Calculated properties

crystal; case; theory; remark; result
bare TiN(100); "reaction [C6H6N]* + GaCl3 → Cl* + [C6H6N]GaCl2 at a full inhibitor layer of aniline (bound by aniline → C6H6N* + ½ H2; 4.5 per nm²), 1.78 nm² cell"; r2SCAN+rVV10; an unconfirmed saddle; "length of the reacting Ga–N bond in the transition-state structure 2.89 Å; length of the reacting Cl–Ti bond in the transition-state structure 2.63 Å; length of the reacting Ga–Cl bond in the transition-state structure 2.33 Å"
SiO2 (amorphous, Si-CH3 surface density 4.1/nm²); "reaction RuCp2 → Ru(C5H5)* + C5H5* (opening one of the surface's Si-O bonds; RuCp2 = bis(cyclopentadienyl)ruthenium), 1.45 nm² surface unit cell"; r2SCAN+rVV10; "not checked against measurements; may include the release of crowding strain; one patch of a glass that a learned potential made; the slab may have a lower form"; ΔE, separated reactants → adsorbed products 3.82 eV
W (110), bare; "reaction [C2H6N]* + Hf(MeCp)2Me2 → Me* + [C2H6N]Hf(MeCp)2Me (Hf(MeCp)2Me2 = dimethylbis(methylcyclopentadienyl)hafnium) at a full inhibitor layer of bis(dimethylamino)dimethylsilane (bound by SiMe2(NMe2)2 → SiC4H12N* + C2H6N*; 1.3 per nm²), 1.48 nm² surface unit cell"; rev-vdW-DF2//r2SCAN+rVV10; not checked against measurements; ΔE, separated reactants → adsorbed products -0.04 eV
amorphous HfO2 with 6.7 OH per nm²; "reaction O-H* + Hf(NMe2)4 → O-Hf(NMe2)3* + HNMe2 (Hf(NMe2)4 = tetrakis(dimethylamido)hafnium) at a full inhibitor layer of (3-aminopropyl)triethoxysilane (bound by APTES + H* → SiC7H18NO2* + C2H6O; 1.7 per nm²), 1.19 nm² cell, gas at 10 Pa"; transition-state theory on r2SCAN+rVV10; "not checked against measurements; from a constrained structure, not a true saddle; one patch of a glass that a learned potential made; the separated products may be too high; the true top may be higher; with estimated vibrations"; "log10 of net reaction events per site per second at 150 °C, disregarding competing reactions -14.0; log10 of net reaction events per site per second at 250 °C, disregarding competing reactions -12.4; log10 of net reaction events per site per second at 350 °C, disregarding competing reactions -11.2"
Mo (110), bare; "diethylzinc adsorbed on a full inhibitor layer of butanethiol (bound by BuSH → C4H9S* + ½ H2; 5.9 per nm²), less one molecule per cell,, 1.54 nm² surface unit cell"; r2SCAN+rVV10; -; "minimum interatomic distance between Zn of the adsorbed molecule and H of the inhibitor layer 2.78 Å; z-position of the precursor Zn relative to the top heavy atom of the undisturbed layer 2.2 Å; sum of the Bader net atomic charges over the adsorbed molecule 0.00 e"
Ru (0001), bare; "reaction [C2H3O2]* + HfCp2Me2 → Me* + [C2H3O2]Hf(C5H5)2Me* (HfCp2Me2 = bis(cyclopentadienyl)dimethylhafnium) at a full inhibitor layer of acetic acid (bound by AcOH → C2H3O2* + ½ H2; 7.6 per nm²), less one molecule per cell,, 1.57 nm² surface unit cell"; r2SCAN+rVV10; "not checked against measurements; an unconfirmed saddle"; "apparent barrier (transition state vs. separated reactants) 1.52 eV; surface reaction barrier starting from the adsorbed state 2.02 eV"
Cu (111), bare; "reaction Ru(tmm)(CO)3 → Ru(tmm)(CO)2* + CO* (Ru(tmm)(CO)3 = tricarbonyl(trimethylenemethane)ruthenium) at a full inhibitor layer of iodoethane (bound by EtI → C2H5* + I*; 2.7 per nm²), less one molecule per cell,, surface cell area 1.48 nm², p = 10 Pa"; transition-state theory on r2SCAN+rVV10; "not checked against measurements; the inhibitors move aside, over an unknown barrier; with estimated vibrations"; "Ea(from adsorbed state, 250 °C) in the Arrhenius rate law 0.13 eV; log10 of the prefactor of the reaction from the adsorbed state in s⁻¹ at 250 °C 12.6; base-10 logarithm of the unimolecular rate constant from the adsorbed state in s⁻¹ at 250 °C 11.4; decadic logarithm of the reverse reaction rate constant, k in s⁻¹, at 250 °C 7.5"